Simulation summary

[GGA-PBE] Bi2FeInO6 (R3): crystal density = 8.102 g cm⁻³, average nearest-neighbor distance ⟨dNN⟩ = 2.107 Å, lattice constant a = 5.778 Å, c lattice constant = 14.56 Å, In-site bond length averaged over the 6 nearest neighbours = 2.217 Å
[r²SCAN] Ba1 Hf1 O6 Sr1 Zr1 (F-43m): electron effective mass = 0.51 m0
[GGA-PBEsol] InAlP2 (P-4m2), -3% uniaxial strain along [001], other dimensions held: hole effective mass (harmonic mean over directions) = 0.259 m0, E(ε) − E(0) = 6.999 meV/atom, uniaxial stress (tension positive) = -3.282 GPa
[GW (G0W0@LDA)] tetragonal perovskite BaTiO3: calculated Eg (direct) = 3.789 eV; vs observed: smallest direct gap = 3.13 eV (tetragonal, single crystal, 298 K, from k^2 extrapolation, optical absorption edge)